Computed values

## the reaction H2* → 2 H* on Ir(211) precovered with 1.8 CH2CHCH2 per nm², 1.09 nm² cell
rev-vdW-DF2 results
remark: the saddle is mainly another motion than the bond's breaking
H-H distance in the transition state (breaking bond): 0.77 Å
magnitude of the transition state's imaginary frequency (rigid slab): 331 cm-1
net Bader charge on the adsorbate in the transition state: 0.00 e
zero-point correction to the forward barrier: 0.00 eV

## H<sub>2</sub>(a) → 2 H(a) over Mo(110) predosed with I to 6.2 atoms/nm², 1.12 nm² cell
rev-vdW-DF2 results
H-H distance in the transition state (breaking bond): 1.13 Å
magnitude of the transition state's imaginary frequency (rigid slab): 796 cm-1
net Bader charge on the adsorbate in the transition state: -0.36 e
zero-point correction to the forward barrier: -0.09 eV